Computed values

We ran r2SCAN on Mg19Zn8N18 (space group P31m) and found that its net magnetic moment μ is 0.00 μB per atom.